Simulation summary

ZrO2 in P42/nmc (tetragonal structure, in tension along [110], other stresses relaxed) was studied in r²SCAN (remark: past the first instability in r2SCAN), where its transverse strain perpendicular to the loading direction and to [001] at 5% tensile strain equals -1.2 %, its transverse strain perpendicular to the loading direction and to [001] at 7.5% tensile strain equals -1.8 %, its transverse strain perpendicular to the loading direction and to [001] at 10% tensile strain equals -2.4 %, its transverse strain perpendicular to the loading direction and to [001] at 12.5% tensile strain equals -3.1 %, its transverse strain perpendicular to the loading direction and to [001] at 15% tensile strain equals -3.8 % and its transverse strain perpendicular to the loading direction and to [001] at 17.5% tensile strain equals -4.4 %. Ru in #225 (tensile axis ∥ [210], all other σ$_{ij}$ = 0) was studied in r²SCAN (remark: past the first instability in r2SCAN), where its transverse strain ε_[001] under an applied tensile strain of 20% equals -8.4 %. Within r²SCAN, Ag in #225 (tensile axis ∥ [111], all other σ$_{ij}$ = 0) (remark: past the first instability in r2SCAN) is found to have a transverse strain ε_[1-10] under an applied tensile strain of 10% of -2.1 %, a transverse strain ε_[1-10] under an applied tensile strain of 12.5% of -2.5 %, a transverse strain ε_[1-10] under an applied tensile strain of 15% of -2.8 %, a transverse strain ε_[1-10] under an applied tensile strain of 17.5% of -3.0 %, a transverse strain ε_[1-10] under an applied tensile strain of 20% of -3.2 % and a transverse strain ε_[1-10] under an applied tensile strain of 21.3% of -3.3 %. PtAl$_{2}$ in #225 (fluorite structure, uniaxial compression along [100], other stress components relaxed) was studied in r²SCAN (remark: past the first instability in r2SCAN), where its [010] lateral strain at a longitudinal compressive strain of 24% equals 9.7 %, its [010] lateral strain at a longitudinal compressive strain of 26% equals 10.4 %, its [010] lateral strain at a longitudinal compressive strain of 28% equals 11.2 % and its [010] lateral strain at a longitudinal compressive strain of 30% equals 12.1 %. Within r²SCAN, CoAl in #221 ([110] compression with full transverse and shear relaxation) (remark: run without spin, though a magnetic state lies lower at the highest stress) is found to have a lateral strain ε$_{lat}$ normal to the plane containing the load axis and [001] at 12% longitudinal compressive strain of 0.3 %, a lateral strain ε$_{lat}$ normal to the plane containing the load axis and [001] at 13% longitudinal compressive strain of 0.3 % and a lateral strain ε$_{lat}$ normal to the plane containing the load axis and [001] at 14% longitudinal compressive strain of 0.4 %. A periodically ordered alloy containing 1 P_Mo per 16 Mo lattice sites in Mo in #229 (charge-neutral Mo$_{15}$P cell with Pm-3m symmetry, uniaxial tensile loading along [100], all other stress components relaxed to zero) was studied in r²SCAN, where its transverse strain ε_[010] under an applied tensile strain of 15% equals -4.7 %. Within r²SCAN, BaF$_{2}$ in #225 (C1 (fluorite) structure, fully relaxed tensile deformation in the [100] direction) is found to have a transverse strain perpendicular to the loading direction and to [010] at 1% tensile strain of -0.3 %, a transverse strain perpendicular to the loading direction and to [010] at 2.5% tensile strain of -0.8 %, a transverse strain perpendicular to the loading direction and to [010] at 5% tensile strain of -1.6 %, a transverse strain perpendicular to the loading direction and to [010] at 7.5% tensile strain of -2.3 %, a transverse strain perpendicular to the loading direction and to [010] at 10% tensile strain of -3.0 % and a transverse strain perpendicular to the loading direction and to [010] at 12.5% tensile strain of -3.6 %. GaSb in #216 (uniaxial tension along [100] superimposed on a constant hydrostatic pressure of 4 GPa, other stress components relaxed, stress and strain relative to the hydrostatic state) was studied in r²SCAN, where its transverse strain perpendicular to the loading direction and to [010] at 27.5% tensile strain equals -7.0 %, its transverse strain perpendicular to the loading direction and to [010] at 28.7% tensile strain equals -7.5 % and its transverse strain perpendicular to the loading direction and to [010] at 30% tensile strain equals -8.3 %. Within PBEsol, Co in #194 (tensile axis ∥ [0001], all other σ$_{ij}$ = 0) (remark: past the first instability in PBEsol) is found to have a transverse strain perpendicular to the loading direction and to [2-1-10] at 12.5% tensile strain of -1.9 %, a transverse strain perpendicular to the loading direction and to [2-1-10] at 15% tensile strain of -2.2 %, a transverse strain perpendicular to the loading direction and to [2-1-10] at 17.5% tensile strain of -2.4 %, a transverse strain perpendicular to the loading direction and to [2-1-10] at 20% tensile strain of -2.7 %, a transverse strain perpendicular to the loading direction and to [2-1-10] at 22.5% tensile strain of -2.9 % and a transverse strain perpendicular to the loading direction and to [2-1-10] at 25% tensile strain of -3.1 %. Within r²SCAN, an ordered alloy with Sn on 1 of 16 Ge sites in Ge in Fd-3m (neutral Ge15Sn cell of symmetry R3m, in tension along [111], other stresses relaxed) is found to have a transverse strain ε_[1-10] under an applied tensile strain of 15% of -1.3 %, a transverse strain ε_[1-10] under an applied tensile strain of 17.5% of -1.5 % and a transverse strain ε_[1-10] under an applied tensile strain of 20% of -1.7 %.